First-principles data

PBEsol predicts that the (0001) surface of Ir2Pt (P-3m1) (13.4 Å film) has an electron work function of 5.74 eV.

r2SCAN predicts that the (001) surface of La2Au (Pnma) (18.8 Å film) has an electron work function of 2.55 eV.

r2SCAN predicts that the (010) surface of PtSeTe (P21/m) (5.9 Å film) has an electron work function of 5.22 eV.

HISS gives the (100) face of Ca-Ru-Sn compound CaRuSn (P4/nmm, No. 129) (t_film = 6.8 Å) (remark: doubtful) an electron work function of 3.53 eV.

LDA predicts that the (100) surface of Sc2ZrIn (I-4m2) (6.5 Å film) has an electron work function of 3.14 eV.

r²SCAN+SOC predicts that the (110) face of MgLa3Pt2AuIn2 (Amm2, No. 38) (t_film = 8.0 Å) has an electron work function of 3.10 eV.

vdW-DF-cx predicts that a (11-20) film of Ca-Cu-Al compound CaCu2Al (≈10-Å-thick layer) has an electron work function of 3.54 eV.

MVS predicts that a sheet of TaMoS3Se (Cm, No. 8) (3-layer-thick film) (remark: doubtful) has an electron work function of 6.08 eV.

WC gives the (010) face of Mg-In compound MgIn2 (Cm, No. 8) (t_film = 5.0 Å) an electron work function of 3.70 eV.

r²SCAN+rVV10 predicts that a sheet of SnBiSe (P3m1) (1 layer) (remark: doubtful) has an electron work function of 3.43 eV.

r2SCAN predicts that the (001) face of Nb-Pd compound Nb8Pd (Fmmm, No. 69) (t_film = 6.9 Å) has an electron work function of 4.65 eV.

r2SCAN gives the (100) face of Ca-Ir-Ag compound Ca6IrAg5 (Cmmm, No. 65) (t_film = 7.6 Å) an electron work function of 2.92 eV.

r2SCAN predicts that the (110) surface of Co3Cu2Al8 (Cmmm) (13.1 Å film) has an electron work function of 4.27 eV.

LDA predicts that the (110) face of Zr-Pt-Zn compound ZrPtZn2 (F-43m, No. 216) (t_film = 8.9 Å) has an electron work function of 3.96 eV.

HSE06 gives a (100) film of Sc-Hf-Sn compound ScHfSn (~8 Å thick ({110} of the parent tetragonal lattice), outermost Sc replaced by Zr) an electron work function of 3.95 eV.

LDA gives the (10-10) face of Mo-Ni compound MoNi5 (P-62m, No. 189) (t_film = 3.8 Å) an electron work function of 5.01 eV.

HSE06 gives the (110) face of Ca-Mg compound Ca5Mg (P4/mmm, No. 123) (t_film = 5.6 Å) an electron work function of 2.72 eV.

r2SCAN predicts that the (110) face of Sc-Zn-Al compound Sc2ZnAl (P4/mmm, No. 123) (t_film = 9.3 Å) has an electron work function of 3.81 eV.

PBEsol gives the (100) face of zirconium vanadium boride ZrV2B2 (I4/mmm, No. 139) (t_film = 6.8 Å) an electron work function of 4.15 eV.

r2SCAN predicts that a (001) film of Cr-Ir compound CrIr2 (thickness ≈ 8 Å, indexed as {0001} in the underlying hexagonal cell, Pd substituted for the outermost Ir) (remark: doubtful) has an electron work function of 4.70 eV.

PBEsol gives a (100) film of Ti2Pt (about 8 Å thick, with Cu for the outermost Pt) an electron work function of 3.54 eV.

r2SCAN gives the (001) surface of Sc3Cu (Pnma) (9.0 Å film) an electron work function of 3.80 eV.

PBEsol predicts that the (10-10) face of Nb-Ru compound Nb2Ru (P-3m1, No. 164) (t_film = 7.8 Å) has an electron work function of 4.07 eV.

HSE03 predicts that the (10-11) face of scandium hafnium nitride Sc4HfN4 (R-3m, No. 166) (t_film = 11.0 Å) has an electron work function of 3.44 eV.

LDA gives a (100) film of Sc-Ni-In compound Sc2Ni2In (slab thickness of about 7 Å, surface indexed in the ordered cell) an electron work function of 3.63 eV.

LDA predicts that the (11-20) face of zirconium titanium arsenide Zr3TiAs4 (P3m1, No. 156) (t_film = 9.3 Å) has an electron work function of 4.23 eV.

TPSS predicts that the (100) face of beryllium osmium silicide BeOsSi (I4mm, No. 107) (t_film = 8.9 Å) has an electron work function of 4.49 eV.

PBEsol predicts that the (0001) face of Sc-Zr-In compound ScZr3In3 (P63/m, No. 176) (t_film = 12.2 Å) has an electron work function of 3.97 eV.

PBEsol predicts that the (100) surface of Au4Cu5Zn (C2/m) (13.4 Å film) has an electron work function of 4.79 eV.

HSE06 predicts that the (010) face of Sr-Au-Cu compound Sr2AuCu (P21/m, No. 11) (t_film = 8.9 Å) has an electron work function of 2.76 eV.

HSE06 predicts that the (10-11) face of copper antimonide Cu2Sb3 (R-3c, No. 167) (t_film = 14.0 Å) has an electron work function of 4.52 eV.

r2SCAN predicts that the (100) face of Ir-Ni compound Ir4Ni (I4/m, No. 87) (t_film = 11.9 Å) has an electron work function of 5.01 eV.